Computed values

## hafnium titanium nitride Hf5TiN6 (space group P4/mmm)
DFT-PBEsol results
bulk modulus K: 289 GPa

## indium aluminum sulfide InAlS3 (space group R-3)
SevenNet-0 (machine-learned potential) results
bulk modulus K: 72 GPa

## BrIIn2 (space group Amm2)
DFT (LDA) results
bulk modulus K: 25 GPa

## zinc-blende GaAs (space group F-43m)
revPBE results
bulk modulus K: 52 GPa
expt.: bulk modulus 75 GPa (cubic)

## cubic AlAs
GFN1-xTB (tight binding) results
bulk modulus K: 67 GPa
expt.: bulk modulus 77 GPa (zincblende)

## Al3BIn5N12Sc3 (space group P31m)
DFT-PBEsol results
bulk modulus K: 160 GPa

## HfTiGe2 (space group Pmma)
MACE-MPA-0 (machine-learned potential) results
remark: doubtful
bulk modulus K: 129 GPa

## CdCl2I2Rb2 (space group I4/mmm)
PET-MAD-S 1.6 (machine-learned potential) results
bulk modulus K: 17 GPa

## Ca4GeO12SiTi2 (space group I4/mmm)
rigid-ion Morse (force field) results
bulk modulus K: 197 GPa

## Ta-Nb-Fe-Al compound TaNbFe4Al2 (space group R-3m)
MACE-MPA-0 (machine-learned potential) results
bulk modulus K: 242 GPa

## GeN2Zn (space group R3m)
PET-MAD-S 1.6 (machine-learned potential) results
bulk modulus K: 160 GPa

## tungsten molybdenum silicide WMo2Si6 (space group C222)
DFT-PBE results
bulk modulus K: 211 GPa

## lithium aluminum gallium telluride Li2AlGaTe4 (space group I-4)
DFT-PBEsol results
bulk modulus K: 30 GPa

## tantalum tungsten molybdenum phosphide TaWMo2P4 (space group Amm2)
DFT-PBEsol results
bulk modulus K: 236 GPa

## Cd3Mg3S8Se4Zn6 (space group Cm)
PET-MAD-S 1.6 (machine-learned potential) results
bulk modulus K: 61 GPa

## MoGeSi (space group I4mm)
SevenNet-0 (machine-learned potential) results
bulk modulus K: 190 GPa

## ScBiAl2O6 (space group R3)
DFT-PBE results
bulk modulus K: 154 GPa

## fcc Pd
PET-OMat-S (machine-learned potential) results
bulk modulus K: 159 GPa
expt.: bulk modulus 193.06 GPa (cubic, 298 K)

## O6SiSnZn2 (space group R-3)
rigid-ion Morse (force field) results
bulk modulus K: 122 GPa

## GePd6Si2 (space group P-6)
PET-OMat-S (machine-learned potential) results
bulk modulus K: 165 GPa

## Sn3SiC4 (space group P-43m)
PET-OMat-S (machine-learned potential) results
bulk modulus K: 142 GPa

## Ta-Nb-Mo-Al compound TaNb2MoAl12 (space group Pmmm)
MACE-MPA-0 (machine-learned potential) results
bulk modulus K: 158 GPa

## Hg3S2Se3TeZn3 (space group P31m)
DFT-PBE results
bulk modulus K: 48 GPa

## fcc Au
PET-MAD-S 1.6 (machine-learned potential) results
bulk modulus K: 118 GPa
expt.: bulk modulus 167 GPa

## BaTeO4 (space group I41/a)
DFT-PBEsol results
bulk modulus K: 62 GPa

## N2OTi2 (space group Cmc21)
MACE-MPA-0 (machine-learned potential) results
bulk modulus K: 69 GPa

## MgCd7S4Te2Se2 (space group Pm)
PET-MAD-S 1.6+D3(BJ) (machine-learned potential) results
bulk modulus K: 52 GPa

## CN3Zr4 (space group Pm-3m)
PET-OMAD-S (machine-learned potential) results
bulk modulus K: 232 GPa

## magnesium cadmium oxide MgCd3O4 (space group Pm-3m)
MACE-MPA-0 (machine-learned potential) results
bulk modulus K: 127 GPa

## Pb2STe (space group P4/mmm)
rev-vdW-DF2 results
bulk modulus K: 44 GPa

## tungsten molybdenum nitride WMo3N4 (space group P-6m2)
PET-OMat-S (machine-learned potential) results
bulk modulus K: 354 GPa

## sodium zirconium selenide Na2ZrSe3 (space group P-1)
MACE-MPA-0 (machine-learned potential) results
bulk modulus K: 28 GPa